Calculated properties

GGA-PBEsol gives PtCuSbS2 (Cmc2_1, orthorhombic) a lowest zone-center optical phonon frequency (negative if imaginary) of 69.44 cm⁻¹. optB86b-vdW gives BaAuGaSn2 (I4mm, tetragonal) a density of states within about 0.2 eV of the Fermi energy of 0.342 states/eV per atom. OFR2 predicts that AlB2P3 (P3m1, trigonal) (uniaxial strain ε = -0.75% along [0001]) has an average volume per atom of 14.4 Å^3/atom. r2SCAN+D3(BJ) predicts that SrRuTeO6 (P312, trigonal) (pressure: 5 GPa) has a net magnetic moment μ of 0.22 μB/atom. HSE predicts that Nb2V2GeSi (P4mm) has a calculated E_gap of 0.00 eV. GGA-PBEsol predicts that RbFeTe2 (C2/c) has an average volume per atom of 32.8 Å^3/atom. SevenNet-0 (machine-learned potential) predicts that Mg6ZnO7 (I4/mmm, tetragonal) (remark: without LO-TO splitting) has a maximum zone-center phonon frequency (no LO-TO splitting) of 571 cm⁻¹. GGA-PBEsol gives Nb7Au (P4/mmm) (at 8 GPa) an average volume per atom of 16.8 Å^3/atom. HSE predicts that fluorite CdF2 (Fm-3m, cubic) has a calculated E_gap of 5.09 eV. Experiment gives it a band gap of 8.0 eV (cubic fluorite). r²SCAN gives NaMgAs (F-43m, cubic) a lattice parameter along the a axis of 6.486 Å, a mass per unit volume of 2.975 g/cc and an avg. NN distance rNN of 2.808 Å. PET-OMat-S (machine-learned potential) predicts that TiCuAg (I4mm, tetragonal) has an incompressibility of 121 GPa. PET-OMat-S (machine-learned potential) predicts that Co2NbSi3 (P-4m2, tetragonal) has a lowest zone-center optical phonon frequency (negative if imaginary) of 157.5 cm⁻¹. HSE gives Si7C (Amm2, orthorhombic) (at the lattice parameters of Ge7C) a lowest zone-center optical phonon frequency (negative if imaginary) of 129.3 cm⁻¹. GGA-PBEsol gives Ca2MgPd2 (Immm) a lowest zone-center optical phonon frequency (negative if imaginary) of 95.52 cm⁻¹. MS2 gives ZrFe2Ga (Fm-3m, cubic) a formation energy from the elements of -0.26 eV atom⁻¹. r²SCAN predicts that half-Heusler TiPtGe (F-43m) (-0.8% biaxial strain in the (001) plane) has a strain energy of 1.480 meV/atom and an average in-plane stress (tensile positive) of -1.590 GPa. r²SCAN predicts that MgZn2WO6 (R3, rhombohedral) has an incompressibility of 157 GPa. HSE gives Ru2PtNi (Cmmm, orthorhombic) (remark: without LO-TO splitting) a maximum zone-center phonon frequency (no LO-TO splitting) of 246 cm⁻¹. GGA-PBEsol predicts that D03 Fe3Ge (uniaxial strain ε = +2.4% along [111]) has a calculated E_gap of 0.00 eV. LDA (VWN) gives B2 WMo (Pm-3m, cubic) a density of states within about 0.2 eV of the Fermi energy of 0.532 states/eV per atom and a Fermi velocity averaged over the Fermi surface of 6.346 10⁵ m/s. r²SCAN gives KVOBr3Cl (P1) (-0.75% biaxial strain in the (001) plane) a perpendicular strain ε⊥ along the (001) normal of 0.370 %. GGA-PBEsol predicts that HgSbP (R3m, rhombohedral) (at the lattice parameters of HgAsP) (remark: doubtful) has an avg. NN distance rNN of 2.756 Å. r²SCAN predicts that BaHfSb2 (R-3m, rhombohedral) (at the lattice parameters of BaHfAs2) has a density of states within about 0.2 eV of the Fermi energy of 0.189 states/eV per atom and a Fermi velocity averaged over the Fermi surface of 7.138 10⁵ m/s. HSE gives CsSbBr6 (R-3, rhombohedral) (at the lattice parameters of CsSbCl6) a calculated E_gap of 2.13 eV. GAM gives In3Au4Zn (P4/mmm) (on the lattice of Mg3Au4Zn) a calculated E_gap of 0.00 eV. HSE predicts that Pt2Mo-type MoNi2 (Immm, orthorhombic) (-4.5% biaxial strain parallel to (001)) has a density of states within about 0.2 eV of the Fermi energy of 0.386 states/eV per atom, a Fermi velocity averaged over the Fermi surface of 6.174 10⁵ m/s, a strain energy of 78.50 meV/atom and an average in-plane stress (tensile positive) of -23.74 GPa. GGA-PBEsol gives Cs3KGaI5 (P1, triclinic) a mean nearest-neighbour (NN) distance of cesium for a coordination number of 6 of 3.764 Å. HSE predicts that TaHfInC (P-6m2, hexagonal) has a formation energy from the elements of -0.68 eV atom⁻¹. r²SCAN predicts that LuInSe2 (R-3m, rhombohedral) has a conduction-band effective mass of 1.09 mₑ. GGA-PBEsol gives Sr2SeH2 (P-3m1, trigonal) a conduction-band effective mass of 0.55 mₑ. HSE predicts that A15 Nb3Te has a formation energy from the elements of -0.32 eV atom⁻¹. r²SCAN gives YAuP2 (I-4m2, tetragonal) (at the lattice parameters of YNiP2) a density of states within about 0.2 eV of the Fermi energy of 0.185 states/eV per atom, a Fermi velocity averaged over the Fermi surface of 6.528 10⁵ m/s, a direction-averaged Drude plasma frequency of 4.040 eV, an ab-plane unscreened plasma frequency of 4.247 eV, a bare c-axis plasma frequency ωp,c of 3.590 eV and an orientation-averaged ρλ product of 23.63 10⁻¹⁶ Ω m².